DFT results

| formula | symmetry | method | remark | ω$_{max}$(Γ) [cm-1] |
|---|---|---|---|---|
| rhombohedral Na$_2$CsAs | R3m, No. 160 | AM05 | without LO-TO splitting | 212 |
| tetragonal MnNb$_2$ | I4/mmm, No. 139 | GGA-PBEsol | without LO-TO splitting | 261 |
| rhombohedral W$_2$V$_3$C$_2$N$_3$ | R3m, No. 160 | SevenNet-l3i5 (machine-learned potential) | without LO-TO splitting | 803 |
| rhombohedral Zn$_3$MgSeTe$_3$ | R3m, No. 160 | GGA-PBEsol | without LO-TO splitting | 267 |